DFT results

| Compound | Symmetry | Case | Theory | Remark | Isotropic ¹¹B hyperfine coupling a [MHz] | Axial ¹¹B hyperfine coupling b (A∥ = a + 2b) [MHz] |
|---|---|---|---|---|---|---|
| BN | F-43m | vanadium (V, which isn't a vacancy) on B's site, charge +1, spin 1/2, about D2d symmetry, nucleus: B with 4 N at 1.56 to 1.57 Å, 3.62 Å from the atom with the most spin, mean of 2 alike | r²SCAN on HSE06 geometries | in a test radical the isotropic part was over 25% off the all-electron value | 0.06 | 0.53 |